{"compound": "full-Heusler MnCo2As", "method": "r2SCAN", "formation energy [eV/atom]": -0.19}
{"compound": "tetragonal BaCu4Al4", "space_group": "I4/mmm", "method": "r2SCAN", "magnetic moment [μB/atom]": 0.00}
{"compound": "rhombohedral BeHfO3 (01-12)", "space_group": "R-3c", "method": "r2SCAN", "surface energy [J/m2]": 1.33}
{"compound": "cubic NaBiTeSe", "space_group": "F-43m", "method": "r2SCAN+rVV10", "lattice thermal conductivity along a at 300 K by the Boltzmann equation in r2SCAN [W/(m K)]": 1.09, "lattice thermal conductivity along b at 300 K by the Boltzmann equation in r2SCAN [W/(m K)]": 1.09, "lattice thermal conductivity along c at 300 K by the Boltzmann equation in r2SCAN [W/(m K)]": 1.09, "free path beyond which half of the heat is carried at 300 K by the Boltzmann equation in r2SCAN [nm]": 19.4, "mean lattice thermal conductivity with one isotope of each element at 300 K by the Boltzmann equation in r2SCAN [W/(m K)]": 1.10, "share of the heat-carrying phonons' scattering that is by four-phonon collisions at 300 K by the Boltzmann equation in r2SCAN [%]": 8.0}
{"compound": "trigonal Ta2V4O9", "space_group": "P321", "method": "r2SCAN+U", "remark": "without LO-TO splitting", "highest zone-center phonon [cm-1]": 737}
{"compound": "Co2Fe4TeSe5", "space_group": "Pmm2", "method": "r2SCAN", "magnetic moment [μB/atom]": 0.00}
{"compound": "cubic PdCdAs (100)", "space_group": "F-43m", "method": "r2SCAN", "surface energy [J/m2]": 0.73}
{"compound": "triclinic In2B3Se3 (010)", "space_group": "P-1", "method": "r2SCAN", "surface energy [J/m2]": 0.06}
{"compound": "cubic LiTiPtGa", "space_group": "F-43m", "method": "HSE06", "calculated least direct gap [eV]": 2.21, "calculated band gap with spin-orbit coupling [eV]": 1.77, "density [g/cm³]": 9.44, "energy above competing phases [meV/atom]": -148}
{"compound": "cubic La4Mo6O19", "space_group": "I23", "method": "a learned potential, Reuss's bound at 300 K, on a structure that the potential relaxed and DFT didn't", "Reuss bulk modulus at 300 K by a learned potential [GPa]": 123.5}
{"compound": "triclinic Cu2AsO4", "space_group": "P-1", "system": "temperature: 300", "method": "Boltzmann equation in r2SCAN+U", "remark": "without scattering by spins", "mean lattice thermal conductivity at 300 K by the Boltzmann equation in r2SCAN+U [W/(m K)]": 1.07, "lattice thermal conductivity in its worst direction at 300 K by the Boltzmann equation in r2SCAN+U [W/(m K)]": 0.81, "ratio of the best direction's lattice thermal conductivity to the worst's at 300 K by the Boltzmann equation in r2SCAN+U": 1.77}
{"compound": "orthorhombic BaSrCuO3", "space_group": "Imm2", "method": "r2SCAN+U", "largest atomic moment [μB]": 0.51, "magnetisation [T]": 0.00}
{"compound": "L12 PdCu3 (221)", "space_group": "Pm-3m", "method": "PBEsol", "work function [eV]": 4.75}
{"compound": "AlSiS", "space_group": "R-3m", "system": "temperature: 300", "method": "r2SCAN+rVV10", "lattice thermal conductivity in its best direction at 300 K by the Boltzmann equation in r2SCAN [W/(m K)]": 41.00, "mean lattice thermal conductivity with one isotope of each element at 300 K by the Boltzmann equation in r2SCAN [W/(m K)]": 29.01, "share of the heat-carrying phonons' scattering that is by four-phonon collisions at 300 K by the Boltzmann equation in r2SCAN [%]": 7.0, "free path beyond which half of the heat is carried at 300 K by the Boltzmann equation in r2SCAN [nm]": 74.1, "lattice thermal conductivity along a at 300 K by the Boltzmann equation in r2SCAN [W/(m K)]": 41.00, "lattice thermal conductivity along b at 300 K by the Boltzmann equation in r2SCAN [W/(m K)]": 41.00}
{"compound": "orthorhombic Ca2ZnAs2", "space_group": "Cmc2_1", "method": "r2SCAN", "volume [Å³/atom]": 23.7}
{"compound": "LaCuSnTe", "space_group": "P4/nmm", "method": "PBEsol", "density [g/cm³]": 7.71, "energy above competing phases [meV/atom]": 210, "states at Fermi level [per eV per atom]": 0.20}